Calculated properties

crystal, space group, system, method, volume [Å³ per atom]
ThCr2Si2-type GdIr2Si2, -, +1% biaxial strain parallel to (001), HSE06 hybrid DFT, 17
K4Li4SeSTe2, I4mm, -, HSE06 hybrid DFT, 26
GaAlNAs, P2221, -, PET-OMat-S (machine-learned potential), 17
Hf2GaSb3, P-4m2, under 6 GPa pressure, DFT (PBEsol), 20
YAgGe, P63mc, -, PET-OMAD-S (machine-learned potential), 20
Mn2PtNi9, P-3m1, -, PET-OMat-S (machine-learned potential), 12
InAl3P2As2, R3m, -, r2SCAN-L, 23
TiWPtAl5, Pmm2, -, HSE06 hybrid DFT, 15
W2Al3, P4/m, -, DFT (PBEsol), 15
CuAlTe2, R3m, "ε_[1-100] = +1.5%, uniaxial", PET-OMAD-S (machine-learned potential), 27
V2WB6, R-3m, -, PET-OMat-S (machine-learned potential), 8
Sc3Pd2Al3Si, P-62m, -, TM, 17
Ba4S3Te, Pmmm, -, rev-vdW-DF2, 36
La4Pt2CuAg5, Fmm2, -, HSE06 hybrid DFT, 24
HfW2C2, Immm, -, HSE12s+SOC, 13
NiCu4, I4/m, +1.2% biaxial strain parallel to (001), DFT (PBEsol), 11